We ran TASK on an As vacancy with added F near the interface of Al<sub>2</sub>O<sub>3</sub> on InAs(001) terminated by In (2.0 Å into the InAs from interface 1, its upper cation-terminated (001) face against Al<sub>2</sub>O<sub>3</sub>) (remark: one site in one model; shallow levels aren't counted; includes a wider rearrangement of the stack; its depth differs with its charge) and found that its thermodynamically stable charge state for E<sub>F</sub> at the InAs valence band maximum is 2 e and its q (E<sub>F</sub> at InAs CBM) is 0.00 e. We ran DFT-HSE06 on a vacant In site near the interface of HfO<sub>2</sub> with In-terminated InAs(001) (6.7 Å into the InAs from interface 2, the lower cation-terminated (001) face of InAs against HfO2, at a site bonded to 4 As) (remark: one site in one model; shallow levels aren't counted; the defect moves or rebonds away from this site) and found that its thermodynamically stable charge state for E<sub>F</sub> at the InAs valence band maximum is 3 e and its q (E<sub>F</sub> at InAs CBM) is 1 e.